DFT results

formula, symmetry, functional, distance to the convex hull [meV per atom], energy of cohesion [eV/atom], density ρ [g/cm^3]
C13H8BrClFNO, No. 2, r2SCAN+rVV10, 312, 5.15, 1.86